## Hf₃MgN₄(011̄8) surface [R3̄m]
DFT (r2SCAN) results
work function φ: 2.03 eV

## Pd₁₃Te₂(113) surface [P1̄]
DFT (r2SCAN) results
work function φ: 4.99 eV

## Nb₂TiC₃(131) surface [C2/m]
DFT (r2SCAN) results
work function φ: 3.62 eV

## PbPd₂BaAs(114) surface [I4/mmm]
DFT (r2SCAN) results
work function φ: 3.57 eV

## CrGe(201) surface [P2₁3]
DFT (r2SCAN) results
work function φ: 4.48 eV

## Ir₂Nb(112) surface [I4₁/amd]
DFT (r2SCAN) results
work function φ: 4.41 eV

## NbZr₂Ge₂(201) surface [P4/mbm]
DFT (r2SCAN) results
work function φ: 4.17 eV

## In₃Pd₁₂Ta(114) surface [P4/mmm]
DFT (r2SCAN) results
work function φ: 4.76 eV

## TaDyN₂(012) surface [Pnma]
DFT (r2SCAN) results
work function φ: 2.80 eV

## Fe₉ZrHf₂(112̄6) surface [R3̄m]
DFT (r2SCAN) results
work function φ: 4.04 eV

## BaCuSb [P63/mmc], (10-12) surface
DFT (r2SCAN) results
work function φ: 3.03 eV

## GaNbTi(213̄0) surface [P6₃/mmc]
DFT (r2SCAN) results
work function φ: 4.29 eV

## anti-CdI2-type Ti2O [P-3m1], (01-11) surface
DFT (r2SCAN) results
work function φ: 3.50 eV

## YMgCu4 [F-43m], (100) surface
DFT (r2SCAN) results
work function φ: 3.84 eV

## LuGe₂(021) surface [Cmcm]
DFT (r2SCAN) results
work function φ: 4.51 eV

## Cu₈Ni(301) surface [I4/mmm], spin polarisation off
DFT (r2SCAN) results
work function φ: 4.88 eV

## Ag₅Sr(213̄0) surface [P6/mmm]
DFT (r2SCAN) results
work function φ: 3.36 eV

## γ-AlTi(100) surface [P4/mmm]
r²SCAN+rVV10 results
work function φ: 4.46 eV

## Pb₃CuZr₅(112̄2) surface [P6₃/mcm]
r²SCAN+rVV10 results
work function φ: 3.88 eV

## Bi₂In₅Te(100) surface [I4/mcm]
r²SCAN+rVV10 results
work function φ: 4.30 eV

## Ti2Zn2Al [Cmmm], (041) surface
DFT (r2SCAN) results
work function φ: 4.13 eV

## gamma′-AlPt₃(111) surface
DFT (r2SCAN) results
work function φ: 5.09 eV

## IrRuO₄(100) surface [Cmmm]
DFT (r2SCAN) results
work function φ: 5.59 eV

## ZnFe₃Sb₈(001) surface [P2/m]
DFT (r2SCAN) results
work function φ: 4.63 eV

## ZnHf₂(116) surface [I4/mmm]
DFT (r2SCAN) results
work function φ: 3.57 eV

## CuHf₂Si₄(021) surface [Cmcm]
DFT-PBEsol results
work function φ: 4.62 eV

## Nb₅Sr₄O₁₅(201̄) surface [C2/m]
r²SCAN+rVV10 results
work function φ: 3.19 eV

## AlWB(150) surface [Cmcm]
DFT (r2SCAN) results
work function φ: 4.56 eV

## Co₃W(112̄0) surface [P6̄m2]
DFT (r2SCAN) results
work function φ: 4.20 eV

## β-WB [Cmcm], (130) surface
DFT (r2SCAN) results
work function φ: 4.81 eV

## GaZn₂Sr₃(010) surface [C2/c]
DFT (r2SCAN) results
work function φ: 2.29 eV

## ZrSiSe(001) surface [P4/nmm]
DFT (r2SCAN) results
work function φ: 4.85 eV